Computed values

We ran DFT (r2SCAN) on LiCuMgS₂ [P3m1] and found that its density is 3.02 g/cm³ and its energy above competing phases is 53 meV/atom.
We ran r²SCAN+rVV10 on BaTaO₃ [Pm3̄m] and found that its formation energy is -3.22 eV/atom.
We ran DFT (r2SCAN) on KRh₂P₂ [I4/mmm] and found that its resistivity at 300 K is 19.8 μΩ cm.
We ran r²SCAN, for the best-conducting or the mean polarisation on MgIn₂ [I4₁/amd] and found that its energy of the lowest plasmon for the best-conducting or the mean polarisation is 11.53 eV.